compound & symmetry & case & theory & electron mobility at 300 K (mean over directions) [cm²/(V s)] & electron mobility at 300 K (in the strained plane, on average) [cm²/(V s)] & electron mobility at 300 K (normal to the strained plane) [cm²/(V s)] & hole mobility at 300 K (mean over directions) [cm²/(V s)] & hole mobility at 300 K (in the strained plane, on average) [cm²/(V s)] & hole mobility at 300 K (normal to the strained plane) [cm²/(V s)] \\
\hline
Al₄P₂AsSb & Amm2, No. 38 & +0.75% biaxial strain in the (001) plane & PBEsol on HSE06 bands + spin-orbit coupling & 670.9 & 540.4 & 931.9 & 328.7 & 394.1 & 197.9 \\